adsorbate-free Ir(111), surface Ir atom (bonded to 9 Ir, and to Al of the adsorbate; level with the adsorbate-free surface's top heavy atom; one of 2 alike) beside the adsorbed product of the step AlCl3 → AlCl2* + Cl*, θ = 0.98 nm⁻² / r2SCAN on r2SCAN+rVV10 geometries (remark: the product may have lower forms) / Bader charge of Ir (ground state) -0.52 e / Bader charge of Ir (with the core hole, counting its charge) -0.62 e